Computed values

With HSE06 on r2SCAN geometries, we obtain for an In atom (neighbours O at 2.08, 2.09, 2.17, 2.18 and 2.23 Å; nearest metal Ga at 2.96 Å; 4.73 Å from the defect) at an O vacancy with one H 3.2 Å away (charge 0; as H on metal; the missing O was bonded to 3 In and 1 Ga; the metals nearest to the vacant site are In at 1.9 Å, Zn at 2.1 Å, In at 2.3 Å, Ga at 3.0 Å and Ga at 3.5 Å) in low-density non-crystalline InGaZnO4 (mass density 5.53 g/cm³) (remark: a learned potential made the glass; this form is never the stable one in HSE06) a spin-up minus spin-down s-electron count in the atomic PAW sphere of 0.004 electrons, a p-projected spin density integrated over the atomic PAW sphere of 0.001 electrons and a d contribution to the atomic spin moment inside the PAW sphere of 0.000 electrons.